Computed values

Crystal; Space group; Method; r2SCAN phonon thermal conductivity in the a direction at room temperature from Boltzmann transport theory [W/(m K)]; Lattice contribution to the thermal conductivity along b at room temperature (Boltzmann transport, r2SCAN meta-GGA) [W/(m K)]; c-axis lattice thermal conductivity at room temperature from the Boltzmann transport equation with r2SCAN [W/(m K)]; Thermal-conductivity-weighted median phonon mean free path at room temperature from r2SCAN BTE calculations [nm]; Average lattice thermal conductivity κL at room temperature without isotope scattering (Boltzmann transport equation, r2SCAN) [W/(m K)]; Fractional four-phonon contribution to the inverse lifetime of heat-carrying phonons at room temperature from Boltzmann transport theory at the r2SCAN level [%]
chalcopyrite BeSiAs2; I-42d; r²SCAN; 122.68; 122.68; 124.49; 382.0; 124.46; 14.1
Ca3Al2As4; C2/c; r²SCAN; 2.10; 2.30; 1.82; 20.0; 2.08; 19.7
RuSi2; Cmce; r²SCAN; 21.37; 19.62; 18.77; 65.1; 21.01; 2.0
PrScS3; Pnma; r2SCAN+rVV10; 3.18; 2.74; 2.33; 29.1; 2.77; 9.2